B2DyRh3 (P6/mmm, No. 191) was studied in DFT (r2SCAN), where its energy width ΔE of the hyperbolic window equals 0.00 eV and its mean interband ε″ (800–2500 nm) equals 32.
RhSiY2 (Amm2, No. 38) was studied in DFT (r2SCAN), where its energy width ΔE of the hyperbolic window equals 0.00 eV and its mean interband ε″ (800–2500 nm) equals 39.
AcNiZn2 (Cmcm) was studied in DFT (r2SCAN), where its energy width ΔE of the hyperbolic window equals 0.00 eV and its mean interband ε″ (800–2500 nm) equals 40.
Bi4GaSr2 (I4/mmm, No. 139) was studied in r²SCAN+rVV10, where its energy width ΔE of the hyperbolic window equals 0.22 eV and its mean interband ε″ (800–2500 nm) equals 27.
Within DFT (r2SCAN), AlAu2Hf2 (Cmmm, No. 65) is found to have an energy width ΔE of the hyperbolic window of 0.00 eV and a mean interband ε″ (800–2500 nm) of 38.
InMg2Pt (P4/mmm, No. 123) was studied in DFT (r2SCAN), where its energy width ΔE of the hyperbolic window equals 0.00 eV and its mean interband ε″ (800–2500 nm) equals 49.
CuGa2Ni9 (P4/mmm, No. 123) was studied in DFT (r2SCAN), where its energy width ΔE of the hyperbolic window equals 0.00 eV and its mean interband ε″ (800–2500 nm) equals 59.
HfMg2N4Ta (P2/m, No. 10) was studied in DFT (r2SCAN), where its energy width ΔE of the hyperbolic window equals 0.47 eV and its mean interband ε″ (800–2500 nm) equals 1.1.
Within DFT (r2SCAN), Ca6Pd5 (Immm, No. 71) is found to have an energy width ΔE of the hyperbolic window of 0.00 eV and a mean interband ε″ (800–2500 nm) of 43.
OPdZr3 (Cmcm, No. 63) was studied in DFT (r2SCAN), where its energy width ΔE of the hyperbolic window equals 0.00 eV and its mean interband ε″ (800–2500 nm) equals 32.
Within DFT (r2SCAN), CuPd4YZn2 (R-3m, No. 166) is found to have an energy width ΔE of the hyperbolic window of 0.00 eV and a mean interband ε″ (800–2500 nm) of 33.
PtTi5Zn2 (I4/mmm, No. 139) was studied in DFT (r2SCAN), where its energy width ΔE of the hyperbolic window equals 0.00 eV and its mean interband ε″ (800–2500 nm) equals 49.
CuRhZr (Cmcm, No. 63) was studied in DFT (r2SCAN), where its energy width ΔE of the hyperbolic window equals 0.00 eV and its mean interband ε″ (800–2500 nm) equals 39.
Within DFT (r2SCAN), Ni3TiZn2 (P4/mmm, No. 123) is found to have an energy width ΔE of the hyperbolic window of 0.00 eV and a mean interband ε″ (800–2500 nm) of 41.
Within DFT (r2SCAN), Ag3B5Pt9 (P-62m, No. 189) is found to have an energy width ΔE of the hyperbolic window of 0.00 eV and a mean interband ε″ (800–2500 nm) of 41.
InIr5Sc6 (Immm, No. 71) was studied in DFT (r2SCAN), where its energy width ΔE of the hyperbolic window equals 0.00 eV and its mean interband ε″ (800–2500 nm) equals 75.